With RPBE//r2SCAN+rVV10, we obtain for the reaction Ru(CO)3(dmbd·H)* + H2 → Ru(CO)2(dmbd·H)(H2)* + CO on TiN(111), with a full layer of O in the places of the next N, and H on one O in three, carrying the product of O-H* + Ru(dmbd)(CO)3 → O-Ru(CO)3(dmbd·H)* (0.93 nm² supercell) (remark: not checked against measurements; a structure isn't fully relaxed) a ΔE, separated reactants → adsorbed products of -0.02 eV and a gaseous product desorption energy of -0.11 eV.
Calculations on the reaction O-H* + Y(MeCp)3 → O-Y(MeCp)2* + MeCpH (Y(MeCp)3 = tris(methylcyclopentadienyl)yttrium) at a full inhibitor layer of butanethiol (bound by BuSH + OH* → C4H9S* + H2O; 3.3 per nm²) on a-HfO₂ with a surface OH coverage of 6.7 per nm² (1.19 nm² supercell) with ωB97M-V//r2SCAN+rVV10 (remark: not checked against measurements; a spectator ligand has slipped on or left its metal; a surface atom is drawn up, over an unknown barrier; one patch of a glass that a learned potential made) yield a ΔE, separated reactants → adsorbed products of 0.74 eV.
With RPBE//r2SCAN+rVV10, we obtain for the reaction C2H3O2* → CH3* + CO2 at a full inhibitor layer of acetic acid (bound by AcOH → C2H3O2* + ½ H2; 7.2 per nm²) on Pt(111) (clean surface) (1.67 nm² supercell) (remark: r2SCAN+rVV10 missed its lab check on layers' densities and losses) a ΔE_rxn to the adsorbed products of -0.32 eV, a ΔE_rxn (separated products) of -0.52 eV and a gaseous product desorption energy of -0.20 eV.
Calculations on the reaction Ru(EtCp)2 → C14H17Ru* + H* (by C-H scission; Ru(EtCp)2 = bis(ethylcyclopentadienyl)ruthenium) on disordered RuO2 layer on Ru(0001), with 3.8 OH per nm² (a model of ruthenium's native oxide) (1.57 nm² cell) with rev-vdW-DF2//r2SCAN+rVV10 (remark: not checked against measurements; its electronic state is in doubt; one patch of a glass that a learned potential made) yield a ΔE, separated reactants → adsorbed products of -1.57 eV.
Calculations on the reaction [O]* + MoF6 → F* + [O]MoF5* at a full inhibitor layer of acetic acid (bound by AcOH → C2H3O* + O* + ½ H2; 3.9 per nm²) on Mo(110) (clean surface) (1.54 nm² supercell) with rev-vdW-DF2//r2SCAN+rVV10 (remark: not checked against measurements; other bonds change too) yield a ΔE, separated reactants → adsorbed products of -1.47 eV.
With ωB97M-V//r2SCAN+rVV10, we obtain for the reaction aniline → NHPh* + H* (by N-H scission) on Ge(100) (2×1) reconstructed surface with every dimer atom capped by one H (1.28 nm² supercell) (remark: not checked against measurements) a reaction energy from the separated reactants to the adsorbed products, with the surface annealed of -0.11 eV.
Calculations on the reaction [C6H6N]* + Al(iBu)3 → iBu* + [C6H6N]Al(iBu)2* (Al(iBu)3 = triisobutylaluminium) at a full inhibitor layer of aniline (bound by aniline → C6H6N* + ½ H2; 1.9 per nm²) on Ru(0001) (clean surface) (1.57 nm² supercell) with optB88-vdW//r2SCAN+rVV10 (remark: not checked against measurements) yield a ΔE, separated reactants → adsorbed products of -1.34 eV.
Calculations on the reaction [C6H6N]* + HfCp2Me2 → Me* + [C6H6N]Hf(C5H5)2Me (HfCp2Me2 = bis(cyclopentadienyl)dimethylhafnium) at a full inhibitor layer of aniline (bound by aniline → C6H6N* + ½ H2; 5.4 per nm²) on Cu(111) (clean surface) (1.48 nm² supercell) with r2SCAN+rVV10 (remark: not checked against measurements; a surface atom is drawn up, over an unknown barrier) yield a ΔE, separated reactants → adsorbed products of 0.49 eV and a reaction energy between isolated reactants and isolated products of 1.86 eV.
With rev-vdW-DF2//r2SCAN+rVV10, we obtain for the reaction O-H* + MoO2(acac)2 → O-MoO2(acac)* + Hacac (MoO2(acac)2 = bis(acetylacetonato)dioxomolybdenum) on hydroxylated monoclinic ZrO2(-111), with 4.5 bridging OH per nm² (1.33 nm² cell) (remark: not checked against measurements) a ΔE, separated reactants → adsorbed products of -2.41 eV, a reaction energy between isolated reactants and isolated products of -1.68 eV and a gaseous product desorption energy of 0.73 eV.
With HSE06-D3(BJ)//r2SCAN+rVV10, we obtain for the reaction Si3H8 → SiH(SiH3)2* + H* (with one of the surface's OH pulled off it and onto the Si in the product's settled form, so that the unit has no bond to the surface) on a-Al₂O₃ with a surface OH coverage of 7.2 per nm² (1.11 nm² supercell) (remark: not checked against measurements; a product has no bond to the surface, and might desorb; one patch of a glass that a learned potential made; the slab has a lower form) a reaction energy from the separated reactants to the adsorbed products, with the surface annealed of -0.29 eV.
With rev-vdW-DF2//r2SCAN+rVV10, we obtain for the reaction Ru(PhEt)* + H2 → RuH(PhEt)* + H* (with that H on an atom that held the fragment) on amorphous WO3 with 4.1 OH per nm² (a model of tungsten's native oxide), carrying the product of Ru(PhEt)(Et-chd) → Ru(PhEt)* + Et-chd (1.46 nm² supercell) (remark: not checked against measurements; its electronic state is in doubt; one patch of a glass that a learned potential made; the precursor's own reaction is doubtful) a ΔE, separated reactants → adsorbed products of -0.26 eV.
Calculations on the reaction Si-H* + Hf(NEtMe)4 → Si-Hf(NEtMe)3* + HNEtMe (Hf(NEtMe)4 = tetrakis(ethylmethylamido)hafnium) on Si(100)-(2×1) with one Si–NH₂ and one Si–H per dimer and all Si–NH₂ sites along the same edge of the row (1.18 nm² supercell) with rev-vdW-DF2//r2SCAN+rVV10 (remark: not checked against measurements) yield a ΔE, separated reactants → adsorbed products of -0.17 eV, a reaction energy between isolated reactants and isolated products of 0.09 eV, a reaction energy from the separated reactants to the separated products, with the surface annealed of -0.35 eV and a gaseous product desorption energy of 0.26 eV.